First-principles data

r²SCAN+rVV10 predicts that BaSrGeS4 (space group P21/m) has a nearest neighbours (Ge–S) of 2.20 Å, a nearest neighbours (Sr–S) of 3.00 Å and a nearest neighbours (Ba–S) of 3.17 Å. r²SCAN+rVV10 predicts that C9H18S2Te (space group P2_1) has a nearest neighbours (C–H) of 1.09 Å, a nearest neighbours (C–S) of 1.81 Å and a nearest neighbours (C–Te) of 2.17 Å. r²SCAN+rVV10 gives β-PbO (space group Pbcm) a nearest neighbours (Pb–O) of 2.23 Å. r²SCAN+U predicts that Co2LiO4 (space group C2/c) has a nearest neighbours (Co–O) of 1.86 Å and a nearest neighbours (Li–O) of 1.90 Å. r²SCAN+rVV10 predicts that InOCl (space group Pmmn) has a nearest neighbours (In–O) of 2.13 Å and a nearest neighbours (In–Cl) of 2.52 Å. r²SCAN+rVV10 predicts that TiMn2Te6 (space group C2/m) has a nearest neighbours (Mn–Te) of 2.71 Å and a nearest neighbours (Ti–Te) of 2.75 Å. r2SCAN predicts that Cu8O7 (space group I-4m2) has a nearest neighbours (Cu–O) of 1.86 Å. r²SCAN+U gives RuNiSrO6 (space group C2) a nearest neighbours (Ni–O) of 1.85 Å, a nearest neighbours (Ru–O) of 1.87 Å and a nearest neighbours (Sr–O) of 2.48 Å. r²SCAN+rVV10 predicts that Ga2Zn3Te6 (space group C2) has a nearest neighbours (Ga–Te) of 2.60 Å and a nearest neighbours (Zn–Te) of 2.60 Å. r2SCAN predicts that BaSiO3 (space group R-3m) has a nearest neighbours (Si–O) of 1.79 Å and a nearest neighbours (Ba–O) of 2.78 Å. r²SCAN+rVV10 predicts that MnSbSe4 (space group C2/m) has a nearest neighbours (Mn–Se) of 2.49 Å and a nearest neighbours (Sb–Se) of 2.73 Å. r2SCAN gives W2Ba3O9 (space group R-3m) a nearest neighbours (W–O) of 1.82 Å and a nearest neighbours (Ba–O) of 2.79 Å.